Computed values

compound; symmetry; case; functional; result
ordered AlTa₀.₅Nb₀.₅O₄; P2, No. 3; -; DFT (LDA); calculated direct gap Eg,dir 3.534 eV
KYSe₂; R3̄m, No. 166; -; GW (G₀W₀@r2SCAN); calculated direct gap Eg,dir 4.277 eV
ordered BCl₁.₅I₁.₅; P6̄, No. 174; at 1.5 GPa; rev-vdW-DF2; calculated direct gap Eg,dir 2.490 eV
Sr5Bi2OSe; P4/mmm; -; TASK; calculated direct gap Eg,dir 2.119 eV
InVO₄; Cmcm, No. 63; +3% biaxial strain in the (001) plane; DFT-HSE06; "calculated direct gap Eg,dir 4.742 eV; strain energy 14.53 meV per atom; average in-plane stress (tensile positive) 5.643 GPa"
Cs₂BaTe₂; Ibam, No. 72; -; DFT-HSE06; "calculated direct gap Eg,dir 2.848 eV; hole effective mass (harmonic mean over directions) 1.103 mₑ"
Sc₂In₃AlN₆; P3m1, No. 156; -; DFT-r2SCAN; calculated direct gap Eg,dir 1.879 eV
ordered Li₃Sr₂Ta₀.₅Nb₀.₅N₄; C2, No. 5; -; DFT-HSE06; "calculated direct gap Eg,dir 3.906 eV; median photon energy of the optical transitions 7.049 eV"
NaHSe; P2₁/m, No. 11; +0.75% shear strain between [001] and [010]; TASK; calculated direct gap Eg,dir 4.734 eV
chalcopyrite-type CuPN₂; -; -0.8% biaxial strain in the (100) plane; GW (G₀W₀@HSE06); calculated direct gap Eg,dir 3.718 eV
pyrite-type SiN₂; -; +2.4% biaxial strain in the (001) plane, other dimensions held; mBJ; calculated direct gap Eg,dir 6.748 eV
In2Al5GaTe4S4; Cm; -; B3LYP; calculated direct gap Eg,dir 1.099 eV